Calculations on the (110) surface plane of CuAu-type NaBi (12.0 Å film) with DFT (PBEsol) yield a workfunction of 3.57 eV.
Calculations on Te5Se3 (I4/mmm) with rev-vdW-DF2 yield a formation enthalpy of 0.03 eV per atom.